compound, symmetry, system, theory, valence band maximum below the vacuum level [eV], measured
α-quartz silicon(IV) oxide(0001), P3221, slab thickness = 5.5 Å, DFT (PBE), 8.25, SiO2 (amorphous): ionisation energy 9.4 eV